Calculations on the reaction O-H* + Ru(EtCp)(NC4H4) → O-Ru(EtCp)* + pyrrole (Ru(EtCp)(NC4H4) = (ethylcyclopentadienyl)(pyrrolyl)ruthenium) at a full inhibitor layer of bis(dimethylamino)dimethylsilane (bound by SiMe2(NMe2)2 + H* → SiC4H12N* + C2H7N; 0.7 per nm²) on methylated amorphous SiO2 with 2.8 Si-CH3/nm² and 1.4 OH/nm² (model of SiOCH) (in-plane cell area 1.45 nm², pressure of the gas 10 Pa) with transition-state theory on r2SCAN+rVV10 (remark: not checked against measurements; from a constrained structure, not a true saddle; one patch of a glass that a learned potential made; the slab may have a lower form; the true top may be higher; with estimated vibrations) yield a Arrhenius activation energy of the reaction from the adsorbed state (250 °C) of 1.20 eV, a log10 of the prefactor of the reaction from the adsorbed state in s⁻¹ (250 °C) of 11.8, a log10 of the rate constant of the reaction from the adsorbed state in s⁻¹ (250 °C) of 0.2, a log10 of the reverse rate constant in s⁻¹ (250 °C) of 12.3 and a log10 of the reaction probability per collision (250 °C) of -14.0.